Computed values

Fe5 Mn2 [P-1], (001) slab by r²SCAN => WF 3.67 eV
As2 Cu4 P2 Ti1 [R-3m] by r2SCAN+rVV10 => V/N 15.8 Å^3/atom